DFT results

gallium nitride (GaN), Ga-site B neighboring Ga-site Li, charge -1, C1 symmetry, local vibrational mode: the 8th highest of 9, in a phonon gap by r2SCAN meta-GGA → share of the mode's kinetic energy (on the defect's Li) 0.27, share of the mode's kinetic energy (on an N 1.96 Å from the defect's Li, the higher in share of 2 such) 0.22, share of the mode's kinetic energy (on an N 1.96 Å from the defect's Li, the lower in share of 2 such) 0.11, share of the mode's kinetic energy (on an N 1.97 Å from the defect's Li) 0.03, angle of the motion from the c axis (for the defect's Li) 21 degrees
zinc oxide (ZnO), Zn-site Ag neighboring Zn-site Al, charge +1, C1 symmetry, local vibrational mode: the 5th highest of 8, in a phonon gap by r2SCAN meta-GGA → share of the mode's kinetic energy (on an O 1.75 Å from the defect's Al) 0.28, share of the mode's kinetic energy (on a nearby O) 0.18, share of the mode's kinetic energy (on the defect's Al) 0.10, share of the mode's kinetic energy (on an O 1.79 Å from the defect's Al) 0.09, share of the mode's kinetic energy (on an O 1.80 Å from the defect's Al, the higher in share of 2 such) 0.07, share of the mode's kinetic energy (on an O 1.80 Å from the defect's Al, the lower in share of 2 such) 0.07
zinc-blende InP (F-43m), Be on In's site next to P on In's site, charge 0, Cs symmetry, local vibrational mode: the 8th highest of 13 found about its light atoms, mostly of atoms other than the defect's Be and P, in a phonon gap by r2SCAN meta-GGA (remark: further local modes may be missing) → share of the mode's kinetic energy (on a P 2.28 Å from the defect's P, the higher in share of 2 such) 0.32, share of the mode's kinetic energy (on a P 2.28 Å from the defect's P, the lower in share of 2 such) 0.29, share of the mode's kinetic energy (on a P 2.31 Å from the defect's P) 0.22, share of the mode's kinetic energy (on a P 2.24 Å from the defect's Be) 0.03